half-Heusler HfPtGe
functional: DFT-PBEsol
single-crystal elastic constant C44: 82.13 GPa
νH: 0.324
vL (polycrystal): 4.409 km/s
polycrystalline transverse sound velocity: 2.251 km/s
θD from elastic constants: 281.3 K